| Compound | Symmetry | System | Method | Remark | Result |
|---|---|---|---|---|---|
| iron monoantimonide | No. 194 | ISPIN = 1 | WC | doubtful: it includes the strain energy of another functional's geometry | total energy with respect to the ferromagnetically initialised solution 108.8 meV per Fe atom |
| AlGa2P3 | No. 36 | Cmc21 atomic arrangement with 44% mixed pairs | r2SCAN | doubtful: it includes the strain energy of another functional's geometry | formation energy -0.58 eV atom⁻¹ |